DFT results

Pt substituting for Al (Pt_Al) in w-AlN (charge -2, spin 1/2, about C1 symmetry, nucleus: N with 4 Al at 1.88 to 1.91 Å, 3.21 Å from the atom with the most spin) was studied in PBEsol on HSE06 geometries (remark: the sign means little, as η is near 1), where its ¹⁴N NQCC equals 0.15 MHz. Within r²SCAN on HSE06 geometries, the O-N pair (O_N–N_O) in orthorhombic Si2N2O (Cmc21, No. 36) (charge +1, spin 1/2, about C1 symmetry, nucleus: N with 3 Si at 1.70 to 1.74 Å, 2.68 Å from the atom with the most spin) is found to have a ¹⁴N NQCC of -1.89 MHz and a Voronoi spin population of the atom of 0.063 electrons. N on O's site next to Ti on Hf's site in monoclinic HfO2 (P21/c) (charge +2, spin 1/2, on the O site with 3 Hf at a mean 2.08 Å, about C1 symmetry, nucleus: N with 1 O at 1.37 Å, 1 Ti at 2.01 Å and 1 Hf at 2.34 Å, part of the defect and with the most spin) was studied in r²SCAN on HSE06 geometries, where its ¹⁴N NQCC equals -5.84 MHz and its Voronoi spin population of the atom equals 0.774 electrons. B on N's site in BN (F-43m) (charge +3, spin 1/2, about C1 symmetry, nucleus: N with 5 B at 1.58 to 1.71 Å, 1.7 Å from the atom with the most spin) was studied in r²SCAN on HSE06 geometries (remark: this charge is never the stable one), where its ¹⁴N NQCC equals 2.24 MHz and its Voronoi spin population of the atom equals 0.036 electrons.